* hexagonal GaN, manganese–vacancy defect pair (MnGa–VN), charge 0, spin 5/2, about Cs symmetry, nucleus: Ga with 4 N at 1.92 to 1.96 Å, 3.18 Å from the atom with the most spin, mean of 2 alike: DD-PBE0 on HSE06 geometries (remark: the isotropic part lacks core polarization) gallium-69 contact hyperfine constant 9.38 MHz, axial hyperfine coupling constant b of ⁶⁹Ga (with A∥ = a + 2b) 0.71 MHz
* monoclinic Ga2O3, indium–vacancy defect pair (InGa–VGa), charge -1, spin 1, on the Ga site with 4 O at a mean 1.84 Å and the Ga site with 6 O at a mean 2.00 Å, about Cs symmetry, nucleus: Ga with 6 O at 1.97 to 2.00 Å, part of the defect, 3.78 Å from the atom with the most spin: r²SCAN on HSE06 geometries (remark: the isotropic part lacks core polarization; in a test radical the isotropic part was over 25% off the all-electron value) gallium-69 contact hyperfine constant -4.44 MHz, axial hyperfine coupling constant b of ⁶⁹Ga (with A∥ = a + 2b) 0.37 MHz
* ZB AsGa, boron–vacancy defect pair (BGa–VAs), charge 0, spin 1/2, about Cs symmetry, nucleus: Ga with 4 As at 2.45 to 2.49 Å, 3.92 Å from the atom with the most spin, mean of 2 alike: PBEsol on HSE06 geometries (remark: this charge is never the stable one; the isotropic part lacks core polarization) gallium-69 contact hyperfine constant 58.8 MHz, axial hyperfine coupling constant b of ⁶⁹Ga (with A∥ = a + 2b) 1.07 MHz